Calculated properties

We ran r2SCAN on perovskite LuGaO3 and found that its density ρ is 9.12 g/cm3, its energy relative to the most stable decomposition products is 35 meV per atom and its cohesive energy per atom is 6.11 eV atom⁻¹. Measurements on LuGaO3 (phase not stated) find a density of 8.8 g/cm³.
When the (0001) surface of Al6WO12 [R-3] is calculated with r2SCAN, the ionization energy is 5.2 eV.